DFT results

Ti-site Sn (Sn_{Ti}) in NiAs-type TiSe (site fraction 1/18) was studied in DFT-HSE06, where its density of electronic states g(E) within roughly 0.4 eV on either side of the Fermi level equals 0.454 states/eV per atom.
Within r²SCAN+SOC, N-site B (B_{N}) (next to 1 Hf, 4 Nb and 1 Ti) in HfTi₂NbN₄ (#99) (site fraction 1/16) is found to have a density of electronic states g(E) within roughly 0.4 eV on either side of the Fermi level of 0.393 states/eV per atom.
Pt-site Pd (Pd_{Pt}) in TaMoRu₃Pt₃ (#187) (site fraction 1/9) was studied in TM, where its density of electronic states g(E) within roughly 0.4 eV on either side of the Fermi level equals 0.629 states/eV per atom.
Within DFT-r2SCAN, Ti₅CuSb₂ (#140) is found to have a density of electronic states g(E) within roughly 0.4 eV on either side of the Fermi level of 1.055 states/eV per atom.
RuNi (#156) was studied in DFT-HSE06, where its density of electronic states g(E) within roughly 0.4 eV on either side of the Fermi level equals 0.704 states/eV per atom.
LaRuIrAs₂ (#119) was studied in HISS, where its density of electronic states g(E) within roughly 0.4 eV on either side of the Fermi level equals 0.317 states/eV per atom.
Within DFT-PBEsol, CuAl₅ (#123) is found to have a density of electronic states g(E) within roughly 0.4 eV on either side of the Fermi level of 0.347 states/eV per atom.
Ru substituting for Pt in L10 NiPt (P4/mmm) (1 in 16) was studied in r²SCAN+rVV10, where its density of electronic states g(E) within roughly 0.4 eV on either side of the Fermi level equals 0.983 states/eV per atom, its spin polarization near the Fermi level equals -54.33 %, its total magnetization of the cell equals 22.5 Bohr magnetons and its maximum site-projected spin moment equals 1.810 Bohr magnetons.
Within HISS, neutral Hf on the Ni site (Hf_{Ni}) in HfRhNiSn (#216) (32-atom host supercell) is found to have a density of electronic states g(E) within roughly 0.4 eV on either side of the Fermi level of 0.384 states/eV per atom.
Within r²SCAN-L, Zr3MoRh2 (P4/mmm) is found to have a density of electronic states g(E) within roughly 0.4 eV on either side of the Fermi level of 0.699 states/eV per atom.
Within r²SCAN+SOC, Sc₄GaC₂Sb (#187) is found to have a density of electronic states g(E) within roughly 0.4 eV on either side of the Fermi level of 0.321 states/eV per atom.
Bi-site Pb (Pb_{Bi}) (12-fold site) in Ba₂GaBi₅ (#107) (site fraction 1/20) was studied in DFT-r2SCAN (remark: doubtful), where its density of electronic states g(E) within roughly 0.4 eV on either side of the Fermi level equals 0.453 states/eV per atom.
Sc-site Ta (Ta_{Sc}) in Sc₂C (#164) (site fraction 1/18) was studied in vdW-DF-cx, where its density of electronic states g(E) within roughly 0.4 eV on either side of the Fermi level equals 0.856 states/eV per atom.
A neutral missing Zr atom (V_{Zr}) (site 3 of 3) in ZrTaC₂ (#156) (36-atom host supercell) was studied in BEEF-vdW, where its density of electronic states g(E) within roughly 0.4 eV on either side of the Fermi level equals 0.267 states/eV per atom.
A neutral missing Hf atom (V_{Hf}) (site 3 of 3) in ordered Hf₀.₆Ti₀.₄S₀.₄Se₁.₆ (#156) (45-atom host supercell) was studied in rVV10, where its density of electronic states g(E) within roughly 0.4 eV on either side of the Fermi level equals 0.313 states/eV per atom.
Within DFT-r2SCAN, Al-site Ga (Ga_{Al}) in ZrRhAl₂ (#123) (site fraction 1/16) is found to have a density of electronic states g(E) within roughly 0.4 eV on either side of the Fermi level of 0.536 states/eV per atom.
Within DFT-HSE06, N-site S (S_{N}) (next to 3 Ta and 3 Ti) in Ti₃TaAl₂N₂ (#156) (site fraction 1/8) is found to have a density of electronic states g(E) within roughly 0.4 eV on either side of the Fermi level of 0.356 states/eV per atom.
B-site F (F_{B}) in La₃Rh₉B₂Sb (#164) (site fraction 1/4) was studied in r²SCAN+SOC, where its density of electronic states g(E) within roughly 0.4 eV on either side of the Fermi level equals 0.688 states/eV per atom.
Within r²SCAN+rVV10, Ta₂WSe₄Te₂ (#156) (remark: doubtful: the cell's symmetry or starting geometry may have kept it from a lower structure) is found to have a density of electronic states g(E) within roughly 0.4 eV on either side of the Fermi level of 0.542 states/eV per atom.
Ge-site Bi (Bi_{Ge}) (next to 1 C) in ordered Ge₀.₄Si₀.₆C (#1) (site fraction 1/8) was studied in DFT-HSE06, where its density of electronic states g(E) within roughly 0.4 eV on either side of the Fermi level equals 0.113 states/eV per atom.
Within DFT-r2SCAN, V substituting for Cr in Cr4Ga (I4/m) (5% V) (remark: doubtful: the average over energy may be far from the value at the Fermi level itself, and can even change the other way) is found to have a density of electronic states g(E) within roughly 0.4 eV on either side of the Fermi level of 0.654 states/eV per atom.
Within DFT-r2SCAN, Ru-site Au (Au_{Ru}) (next to 7 Al, 6 Ru and 1 Ta) in TaRu₆Al₅ (#12) (site fraction 1/18) is found to have a density of electronic states g(E) within roughly 0.4 eV on either side of the Fermi level of 0.514 states/eV per atom.
Within HISS, Ta-site Bi (Bi_{Ta}) in Ta₂Nb₂MoP₅ (#187) (site fraction 1/6) is found to have a density of electronic states g(E) within roughly 0.4 eV on either side of the Fermi level of 0.255 states/eV per atom.
Sb substituting for Al in MoSi2-type Au2Al (I4/mmm) (1 in 9) was studied in DFT-HSE06, where its density of electronic states g(E) within roughly 0.4 eV on either side of the Fermi level equals 0.230 states/eV per atom.
Nb-site Sc (Sc_{Nb}) (site 1 of 5) in TiNb₁₀ (#12) (site fraction 1/30) was studied in DFT-PBEsol, where its density of electronic states g(E) within roughly 0.4 eV on either side of the Fermi level equals 1.425 states/eV per atom.
Fe3ZnSb8 (P2/m) was studied in DFT-r2SCAN, where its density of electronic states g(E) within roughly 0.4 eV on either side of the Fermi level equals 0.463 states/eV per atom, its spin polarization near the Fermi level equals -29.53 % and its maximum site-projected spin moment equals 1.648 Bohr magnetons.
Rh₃Al (#127) was studied in DFT-PBEsol, where its density of electronic states g(E) within roughly 0.4 eV on either side of the Fermi level equals 0.858 states/eV per atom.
Within DFT-PBEsol, Nb-site Zr (Zr_{Nb}) (8-fold site) in Nb₅W₄ (#139) (site fraction 1/15) is found to have a density of electronic states g(E) within roughly 0.4 eV on either side of the Fermi level of 0.813 states/eV per atom.
Within DFT (LDA), the neutral H interstitial (Hᵢ) in Mg₃Zn₈Sn (#156) (36-atom host supercell) is found to have a density of electronic states g(E) within roughly 0.4 eV on either side of the Fermi level of 0.271 states/eV per atom.
Within DFT-PBEsol, Ir-site Pt (Pt_{Ir}) in MgYIr₄ (#216) (3.12% Pt-doped) is found to have a density of electronic states g(E) within roughly 0.4 eV on either side of the Fermi level of 0.809 states/eV per atom.
Y-site Bi (Bi_{Y}) in Y₂HfN₃ (#139) (site fraction 1/10) was studied in DFT-HSE06, where its density of electronic states g(E) within roughly 0.4 eV on either side of the Fermi level equals 0.153 states/eV per atom.
A neutral missing Au atom (V_{Au}) (site 2 of 2) in CrAu₃ (#139) (32-atom host supercell) was studied in r²SCAN+rVV10, where its density of electronic states g(E) within roughly 0.4 eV on either side of the Fermi level equals 0.288 states/eV per atom, its total magnetization of the cell equals 0.000 Bohr magnetons and its maximum site-projected spin moment equals 3.929 Bohr magnetons.